Compound & Space group & Functional & Remark & Result \\
\hline
Pb4Te3Se & R3m & DFT (r2SCAN) & - & isotropic shear modulus μ (Hill approximation) 20.74 GPa; VRH-averaged elastic modulus E 52.09 GPa; second-order elastic constant C$_{11}$ 65.77 GPa; second-order elastic constant C$_{12}$ 18.78 GPa; second-order elastic constant C$_{13}$ 26.60 GPa \\
Ni1 Si4 Ti1 & R$\bar{3}$m, no. 166 & MACE-MPA-0 (machine-learned potential) & - & isotropic shear modulus μ (Hill approximation) 64.16 GPa; VRH-averaged elastic modulus E 160.9 GPa; second-order elastic constant C$_{11}$ 167.5 GPa; second-order elastic constant C$_{12}$ 74.20 GPa; second-order elastic constant C$_{13}$ 60.24 GPa; second-order elastic constant C$_{33}$ 270.3 GPa \\
Cd1 Co1 Cr4 O8 & F$\bar{4}$3m, no. 216 & PET-OMat-S (machine-learned potential) & not the ground state & isotropic shear modulus μ (Hill approximation) 69.99 GPa; VRH-averaged elastic modulus E 183.2 GPa; second-order elastic constant C$_{11}$ 225.3 GPa; second-order elastic constant C$_{12}$ 126.8 GPa; second-order elastic constant C$_{44}$ 88.58 GPa; Poisson's ratio (Hill) 0.309 \\
Al2 N1 P1 & P3m1, no. 156 & DFT (PBE) & - & isotropic shear modulus μ (Hill approximation) 56.76 GPa; VRH-averaged elastic modulus E 145.5 GPa; second-order elastic constant C$_{11}$ 179.2 GPa; second-order elastic constant C$_{12}$ 76.85 GPa; second-order elastic constant C$_{13}$ 61.53 GPa; second-order elastic constant C$_{33}$ 248.4 GPa \\